HSE06 predicts that Hf on Zr's site next to Ti on Zr's site in monoclinic ZrO2 (P21/c) (charge -2, spin 1, about C1 symmetry, nucleus: O with 2 Zr at 1.98 to 2.06 Å and 1 Ti at 2.15 Å, 2.15 Å from the atom with the most spin) has a smallest-magnitude principal value of the ¹⁷O hyperfine tensor of 2.80 MHz, a ¹⁷O principal hyperfine coupling constant (middle by magnitude) of 3.30 MHz, a ¹⁷O A-tensor eigenvalue of largest magnitude of 4.06 MHz and a core spin-polarisation contribution to A<sub>iso</sub>(¹⁷O) of -0.15 MHz. HSE06 gives a niobium–fluorine defect pair (Nb<sub>Hf</sub>–F<sub>i</sub>) in m-HfO<sub>2</sub> (charge -2, spin 1, about C1 symmetry, nucleus: O with 2 Hf at 2.00 to 2.01 Å and 1 Nb at 2.09 Å, 2.09 Å from the atom with the most spin) a smallest-magnitude principal value of the ¹⁷O hyperfine tensor of 0.67 MHz, a ¹⁷O principal hyperfine coupling constant (middle by magnitude) of 3.26 MHz, a ¹⁷O A-tensor eigenvalue of largest magnitude of 6.12 MHz and a core spin-polarisation contribution to A<sub>iso</sub>(¹⁷O) of 1.02 MHz. HSE06 predicts that an aluminum–titanium defect pair (Al<sub>Zr</sub>–Ti<sub>Hf</sub>) in ordered Hf<sub>0.5</sub>Zr<sub>0.5</sub>O<sub>2</sub> (Pc) (polar orthorhombic phase, Hf and Zr in alternate (001) planes, charge 0, spin 1/2, about C1 symmetry, nucleus: O with 1 Al at 1.97 Å, 1 Hf at 2.31 Å and 1 Zr at 2.46 Å, with the most spin) (remark: a lower, rearranged state exists) has a smallest-magnitude principal value of the ¹⁷O hyperfine tensor of 74.3 MHz, a ¹⁷O principal hyperfine coupling constant (middle by magnitude) of 74.6 MHz, a ¹⁷O A-tensor eigenvalue of largest magnitude of -304 MHz and a core spin-polarisation contribution to A<sub>iso</sub>(¹⁷O) of 108 MHz. HSE06 gives an aluminum–beryllium defect pair (Al<sub>Ga</sub>–Be<sub>Ga</sub>) in beta-Ga<sub>2</sub>O<sub>3</sub> (charge 0, spin 1/2, on the Ga site with 4 O at a mean 1.84 Å and the Ga site with 6 O at a mean 2.00 Å, about C1 symmetry, nucleus: O with 1 Be at 2.01 Å and 2 Ga at 2.08 Å, with the most spin) a smallest-magnitude principal value of the ¹⁷O hyperfine tensor of 81.8 MHz, a ¹⁷O principal hyperfine coupling constant (middle by magnitude) of 82.8 MHz, a ¹⁷O A-tensor eigenvalue of largest magnitude of -318 MHz and a core spin-polarisation contribution to A<sub>iso</sub>(¹⁷O) of 115 MHz. HSE06 gives Ga on Al's site next to Si on Al's site in theta-Al2O3 (C2/m) (charge 0, spin 1/2, on the Al site with 4 O at a mean 1.77 Å and the Al site with 4 O at a mean 1.77 Å, about C1 symmetry, nucleus: O with 1 Si at 1.72 Å and 3 Al at 1.99 to 2.13 Å, 1.72 Å from the atom with the most spin) (remark: this charge is never the stable one) a smallest-magnitude principal value of the ¹⁷O hyperfine tensor of -76.7 MHz, a ¹⁷O principal hyperfine coupling constant (middle by magnitude) of -77.2 MHz, a ¹⁷O A-tensor eigenvalue of largest magnitude of -98.6 MHz and a core spin-polarisation contribution to A<sub>iso</sub>(¹⁷O) of 4.21 MHz. HSE06 gives a cobalt atom occupying a titanium lattice site in tetragonal SrTiO<sub>3</sub> (I4/mcm) (charge +1, spin 1, about C1 symmetry, nucleus: O with 1 Co at 1.75 Å, 1 Ti at 2.27 Å and 4 Sr at 2.66 to 2.83 Å, 1.75 Å from the atom with the most spin) (remark: a lower, rearranged state exists; some of the distortion may be the host's own) a smallest-magnitude principal value of the ¹⁷O hyperfine tensor of 14.7 MHz, a ¹⁷O principal hyperfine coupling constant (middle by magnitude) of -29.4 MHz, a ¹⁷O A-tensor eigenvalue of largest magnitude of -29.6 MHz and a core spin-polarisation contribution to A<sub>iso</sub>(¹⁷O) of 19.0 MHz. HSE06 predicts that a zinc atom occupying a germanium lattice site in rutile GeO<sub>2</sub> (P4<sub>2</sub>/mnm) (charge -1, spin 1/2, about D2h symmetry, nucleus: O with 3 Ge at 1.87 to 1.91 Å, 4.43 Å from the atom with the most spin, mean of 8 alike) has a smallest-magnitude principal value of the ¹⁷O hyperfine tensor of 0.88 MHz, a ¹⁷O principal hyperfine coupling constant (middle by magnitude) of 1.06 MHz, a ¹⁷O A-tensor eigenvalue of largest magnitude of -6.27 MHz and a core spin-polarisation contribution to A<sub>iso</sub>(¹⁷O) of 1.87 MHz.